First-principles data

(010)-oriented Sc₂Se₃ surface (P2₁/m), 13.3-Å-thick slab | HISS (remark: doubtful: it includes the strain energy of another functional's geometry) | surface energy σ 0.74 J/m²
(112̄0)-oriented HfZr₂N surface (R3̄m), 9.6-Å-thick slab | HSE06 (remark: doubtful: it includes the strain energy of another functional's geometry) | surface energy σ 2.03 J/m²
(112̄0)-oriented HfPd₂P₂ surface (P3̄m1), 5.8-Å-thick slab | PET-MAD-S 1.6 (machine-learned potential) | surface energy σ 1.30 J/m²
(010)-oriented MgCdS₂ surface (Pmmn), 10.6-Å-thick slab | MS2 (remark: doubtful: it includes the strain energy of another functional's geometry) | surface energy σ 0.42 J/m²
(101̄0)-oriented Y₂PtAs₂ surface (P6₃mc), 14.7-Å-thick slab | PET-OMAD-S (machine-learned potential) | surface energy σ 1.36 J/m²
(010)-oriented SrZnSn₂ surface (P2₁/m), 13.5-Å-thick slab | HISS (remark: doubtful: it includes the strain energy of another functional's geometry) | surface energy σ 0.59 J/m²
(001)-oriented Pd₃AuCu surface (C2/c), 8.9-Å-thick slab | BLYP (remark: doubtful: it includes the strain energy of another functional's geometry) | surface energy σ 0.84 J/m²
(001)-oriented Sc₂Pd₂Ga surface (Immm), 11.5-Å-thick slab | PBEsol | surface energy σ 1.41 J/m²
(100)-oriented Hf₂CuGa₂ surface (P4/mbm), 6.3-Å-thick slab | PBEsol | surface energy σ 2.15 J/m²
(101)-oriented Mn₄FeAl₅ surface (P4/mmm), 11.0-Å-thick slab | PBEsol | surface energy σ 2.35 J/m²
(111)-oriented Y₂Ni₆B surface (Fm3̄m), 13.4-Å-thick slab | PBEsol | surface energy σ 1.47 J/m²
(101̄1)-oriented NiSn surface (P6/mmm), 5.2-Å-thick slab | r2SCAN+rVV10 | surface energy σ 1.23 J/m²
(101̄0)-oriented Ti₆Bi₂P surface (P6̄2m), 6.3-Å-thick slab | r²SCAN | surface energy σ 1.21 J/m²
Pd (R-3m), (0001) surface, 4.5 Å film | r²SCAN | surface energy σ 1.49 J/m² [lab value: Pd (fcc, Fm-3m): mean surface energy 2.1 J/m²]
MgTiO3 (P-1), (100) surface, 5.0 Å film | r²SCAN | surface energy σ 0.81 J/m²
(010)-oriented TlInF₃ surface (C2/m), 6.5-Å-thick slab | r²SCAN | surface energy σ 0.33 J/m²